DFT results

CHGNet 0.3.0 (machine-learned potential) run on Li4WO4 (space group I4/m) (remark: without LO-TO splitting) finished: highest phonon wavenumber at q = 0 (without LO–TO splitting) = 552 1/cm
r2SCAN+D3(BJ)-ATM run on InOCl (space group Fddd) (remark: doubtful: the gap is so narrow that the bands may be inverted) finished: m_h* (harmonic average over directions) = 0.379 m₀
LDA run on GeSb2S2Te2 (space group R3m), +2% biaxial strain in the (0001) plane finished: V/N = 26 Å³ per atom
r²SCAN run on Cu4ICl3 (space group P-43m), biaxially strained by -1% in the (111) plane finished: V/N = 21 Å³ per atom
PBEsol run on β-Sn3N4 (space group P63/m) finished: V/N = 17 Å³ per atom
PBEsol run on In4S3Se3 (space group R32) finished: theoretical energy gap = 0.0 eV
LDA run on NbMo (space group Pm-3m) finished: mean density of states in a window of roughly ±0.2 eV centred on E_F = 0.570 states/eV per atom, average v_F = 8.725 10⁵ m/s
PBE run on BaSrBi (space group I4/mmm), biaxially strained by +1% in the (001) plane finished: theoretical energy gap = 0.0 eV
PBEsol run on TiNbC2 (space group P4/mmm) finished: V/N = 10 Å³ per atom
PBE run on TiPtNi2Si4 (space group Pm) finished: mean density of states in a window of roughly ±0.2 eV centred on E_F = 0.472 states/eV per atom
PET-OMAD-S (machine-learned potential) run on MgCdHg3ZnTe6 (space group P1) finished: V/N = 33 Å³ per atom
PBEsol+D3(BJ) run on 4H-SiC, P63mc symmetry prior to optimization finished: enthalpy of formation = -0.3 eV atom⁻¹; vs experiment: formation enthalpy -66.6 kJ/mol (4H)
PET-OMat-S (machine-learned potential) run on CoRhIr2Cu2 (space group Pmm2) (remark: without LO-TO splitting) finished: highest phonon wavenumber at q = 0 (without LO–TO splitting) = 235 1/cm
MACE-MPA-0 (machine-learned potential) run on SnHfSi2O8 (space group Cmmm) (remark: without LO-TO splitting) finished: highest phonon wavenumber at q = 0 (without LO–TO splitting) = 842 1/cm
PBE run on KLiHfN2 (space group P-4m2) finished: unit cell dimension a = 3.761 angstrom, lattice parameter c = 6.194 angstrom, mass density = 4.786 g/cm³, mean nearest-neighbor separation = 2.246 angstrom
PBE run on Hf2ZrTiO8 (space group Pmm2), +1.5% strain applied along the [100] axis finished: maximum first-shell Hf–neighbour separation r_max = 2.160 angstrom, mean ε_trans = -0.472 %
PBE run on YGaAlN3 (space group Cm) finished: compression modulus = 155 GPa
PBE+D3(BJ) run on W2SSe3 (space group C2/m), +1% biaxial strain in the (100) plane finished: V/N = 20 Å³ per atom
EAM (force field) run on Au2Cu (space group P-3m1), biaxially strained by -0.75% in the (0001) plane finished: strain energy = 1.352 meV per atom, mean in-plane stress σ_∥ (positive = tensile) = -1.981 GPa
PBE run on TlScF4 (space group P4/mmm), +1% strain applied along the [001] axis finished: V/N = 19 Å³ per atom
PBE run on LiAgSn2 (space group P-3m1) finished: mean density of states in a window of roughly ±0.2 eV centred on E_F = 0.384 states/eV per atom, average v_F = 9.315 10⁵ m/s
revPBE run on Cd2TiMnO6 (space group P4/mmm) (remark: doubtful: it includes the strain energy of another functional's geometry) finished: enthalpy of formation = -1.5 eV atom⁻¹
r²SCAN run on Nb2CuAl (space group Pmmm), +2% biaxial strain in the (001) plane (remark: without LO-TO splitting) finished: highest phonon wavenumber at q = 0 (without LO–TO splitting) = 340 1/cm
r²SCAN run on CdZnS2 (space group R3m) finished: m_h* (harmonic average over directions) = 0.406 m₀
r²SCAN run on TaMoCo6 (space group P-6m2), biaxially strained by -1.5% in the (0001) plane finished: V/N = 11 Å³ per atom
PBEsol run on HfCrN (space group Cmmm), [100], [001] shear strain component = +1.12% finished: mean density of states in a window of roughly ±0.2 eV centred on E_F = 0.787 states/eV per atom, spin polarisation near the Fermi level = 11.89 %, largest atomic spin magnetic moment = 0.815 μ_B
PBEsol run on Mn3Cd3O8 (space group C2/m), ε = +1.5% along [010], all other strain components zero finished: theoretical energy gap = 0.0 eV
r²SCAN run on rock-salt ZnO (space group Fm-3m) finished: electron effective mass = 0.21 m₀; vs experiment: ZnO (phase not stated): electron mass 0.24 m_e (single crystal, bare mass, magnetic field perpendicular to c, cyclotron resonance)
LAK run on CdZnSeTe (space group P3m1), biaxially strained by +1.5% in the (11-20) plane finished: theoretical energy gap = 1.2 eV
PBE0 run on AsGa3N4 (space group P3m1) finished: theoretical E_g (direct) = 1.672 eV
PBEsol run on TiTaNbN3 (space group C2) finished: mean density of states in a window of roughly ±0.4 eV centred on E_F = 0.421 states/eV per atom
PBE run on FePt5 (space group P-3m1) finished: mean density of states in a window of roughly ±0.2 eV centred on E_F = 1.249 states/eV per atom, spin polarisation near the Fermi level = -2.38 %, largest atomic spin magnetic moment = 2.979 μ_B